Simulation summary

| Compound | Symmetry | Functional | Result |
|---|---|---|---|
| ThRu<sub>2</sub>SiC | Cmcm, No. 63 | DFT-r2SCAN | ρλ product along the least favorable axis 33.2 ×10⁻¹⁶ Ω m² |
| LaIrPtGa<sub>5</sub> | Imm2, No. 44 | DFT-r2SCAN | ρλ product along the least favorable axis 24.9 ×10⁻¹⁶ Ω m² |
| Sr<sub>2</sub>Rh<sub>2</sub>Cd | Immm, No. 71 | DFT-r2SCAN | ρλ product along the least favorable axis 29.6 ×10⁻¹⁶ Ω m² |
| Pd<sub>2</sub>CuAu<sub>2</sub> | C2/m, No. 12 | DFT-r2SCAN | ρλ product along the least favorable axis 14.5 ×10⁻¹⁶ Ω m² |
| Ir<sub>2</sub>HfAl | P4/mmm, No. 123 | DFT-r2SCAN | ρλ product along the least favorable axis 86.7 ×10⁻¹⁶ Ω m² |
| MgPt2In | Pmm2 | DFT-r2SCAN | ρλ product along the least favorable axis 17.4 ×10⁻¹⁶ Ω m² |
| Sr<sub>2</sub>AgZn | Amm2, No. 38 | DFT-r2SCAN | ρλ product along the least favorable axis 28.0 ×10⁻¹⁶ Ω m² |
| Pd<sub>8</sub>Au | I4/mmm, No. 139 | DFT-r2SCAN | ρλ product along the least favorable axis 6.98 ×10⁻¹⁶ Ω m²; spin polarisation of the current 8 % |
| NbMoC | Fdd2, No. 43 | DFT-r2SCAN | ρλ product along the least favorable axis 17.4 ×10⁻¹⁶ Ω m² |
| Ba<sub>2</sub>MgIn<sub>7</sub> | P-4m2, No. 115 | DFT-r2SCAN | ρλ product along the least favorable axis 69.8 ×10⁻¹⁶ Ω m² |
| NbV<sub>8</sub>Al<sub>2</sub> | C2/m, No. 12 | DFT-r2SCAN | ρλ product along the least favorable axis 29.7 ×10⁻¹⁶ Ω m² |
| Sc<sub>2</sub>Rh<sub>4</sub>InGa | P4/mmm, No. 123 | DFT-r2SCAN | ρλ product along the least favorable axis 38.3 ×10⁻¹⁶ Ω m² |